Within r²SCAN, tetragonal Sc5PdAu4 in P4/mmm, no. 123 is found to have an imaginary dielectric function ε2 (interband only) at 0.5 eV of 57, an imaginary dielectric function ε2 (interband only) at 0.75 eV of 23, an imaginary dielectric function ε2 (interband only) at 1 eV of 9.4, an imaginary dielectric function ε2 (interband only) at 1.25 eV of 5.5, an imaginary dielectric function ε2 (interband only) at 1.5 eV of 5.4 and an imaginary dielectric function ε2 (interband only) at 2 eV of 4.5.
BaSrSn2Se4 in P2/m was studied in r²SCAN+rVV10, where its Sn–Se nearest-neighbor distance equals 3.03 angstrom, its Sr–Se nearest-neighbor distance equals 3.14 angstrom and its Ba–Se nearest-neighbor distance equals 3.21 angstrom.